Formula & Case & Theory & Remark & Result \\
\hline
BaSnO$_{3}$ (perovskite) & film orientation: (001), biaxial strain: -1%, SG: I4/mcm & DFT (PBEsol) & not checked against measurements; functionals give different space groups & total-energy difference (strained minus stress-free cell) 10.5 meV per formula unit; mean of the two in-plane principal stresses (tension taken as positive) -2.7 GPa \\
rutile polymorph of TiO$_{2}$ & (110) film strained 50% of the way to the lattice of MoO2, space group Imma & r2SCAN+rVV10 & not checked against measurements & total-energy difference (strained minus stress-free cell) 46.2 meV per formula unit; mean of the two in-plane principal stresses (tension taken as positive) -2.7 GPa; in-plane strain ε$_{a}$ imposed through the basal lattice constant (tensile > 0) 2.88 %; in-plane epitaxial strain applied through c (positive for tension) -2.88 % \\